{"compound": "LaMn2Si2", "space_group": "I4/mmm", "method": "mBEEF", "total magnetic moment per atom [μB per atom]": 1.52, "experiment": "saturation moment per atom = 0.616 μB (ThCr2Si2 type, powder, 4.2 K, at 20 kOe, Faraday method)"}
{"compound": "wolframite-type nickel(II) molybdate", "space_group": "P2/c", "system": "biaxially strained by -1% in the (010) plane", "method": "r²SCAN", "remark": "not the ground state", "total magnetic moment per atom [μB per atom]": 0.33}